Calculated properties

Heusler TiCo2Al (Fm-3m)
functional: WC
magnetic moment per atom: 0.24 Bohr magnetons per atom
experiment: saturation moment per atom = 0.175 μB (L2_1)